First-principles data

When GB diffusion of S in fcc Rh, Σ9 (114)[11̄0] symmetric tilt boundary is calculated with r²SCAN (remark: this method missed its lab check), the migration barrier of the pair of substitutional S and a vacancy on Rh sites (along [1-10]) is 0.96 eV, the migration barrier of the pair of substitutional S and a vacancy on Rh sites (along [22-1]) is 1.41 eV, the migration barrier of the S interstitial or interstitialcy (along [1-10]) is 0.97 eV and the migration barrier of the S interstitial or interstitialcy (along [22-1]) is 2.50 eV. We ran GGA-PBEsol on S diffusion along the coincidence interface of Rh(111) with TiN(001) (16:11 coincidence cell, rotation angle 4.3°, TiN strained by 2.4% and -0.8%) (remark: the same calculation in r2SCAN missed its lab check; an idealized interface) and found that its migration barrier of the pair of substitutional S and a vacancy on Rh sites (along [-101]) is 1.42 eV, its migration barrier of the pair of substitutional S and a vacancy on Rh sites (along [1-21]) is 1.42 eV, its migration barrier of the S interstitial or interstitialcy (along [-101]) is 1.54 eV and its migration barrier of the S interstitial or interstitialcy (along [1-21]) is 1.54 eV.